Formula; Space group; Theory; Remark; Result
TiVGaN; No. 164; DFT (r2SCAN); metallic, and in good metals electrons carry most of the heat; "bulk/shear modulus ratio 1.50; longitudinal sound velocity 7.45 km/s; vt 4.43 km/s; Debye velocity 4.90 km/s; θ_Debye 634 K; minimum lattice contribution to the thermal conductivity 1.7 W m-1 K-1"
Pb4VSb3O13; No. 8; r²SCAN+U; -; "calculated lowest direct bandgap 0.07 eV; calculated band-gap energy (incl. SOC) 0.00 eV"
Mg3Sn(CO3)4; No. 155; DFT (r2SCAN); -; "ab-plane hole mass 6.1 m_0; m*h,∥c 5.5 m_0"
La2MnSbO7; No. 74; hybrid DFT (HSE06); -; magnitude of the largest Mn magnetic moment within atomic spheres 3.47 μ_B